crystal, space group, case, theory, result
NaLiTa₂S₄, P3̄m1, ε_biax = -0.5% in the (0001) plane, PET-OMAD-S (machine-learned potential), lowest optical phonon at the zone centre (negative if imaginary) 43.25 cm⁻¹
InAlBP3, Pmn21, -, DFT-PBEsol, lowest optical phonon at the zone centre (negative if imaginary) 57.51 cm⁻¹; mean lattice thermal conductivity at 300 K 17.02 W/(m K); mean lattice thermal conductivity at 300 K with a single isotope of each element 17.11 W/(m K)
Nb₂ZnC, P6₃/mmc, ε_biax = -1% in the (101̄0) plane, hybrid DFT (HSE06), lowest optical phonon at the zone centre (negative if imaginary) 71.40 cm⁻¹
Ga₅P₃Sb₂, R3m, -, DFT-PBEsol, lowest optical phonon at the zone centre (negative if imaginary) 35.82 cm⁻¹